First-principles data

B2NP (P-6m2, #187) by GFN1-xTB (tight binding) (remark: without LO-TO splitting) -> ω_max(Γ) 1363 1/cm
fluorite-type CoSi2 (Fm-3m, #225) by GFN1-xTB (tight binding) (remark: without LO-TO splitting) -> ω_max(Γ) 336 1/cm